First-principles data

With GGA-PBEsol, we obtain for SnGe [P63mc] a minimum optical phonon frequency ω$_{min}$ at the Γ point (imaginary modes negative) of 36.03 cm-1.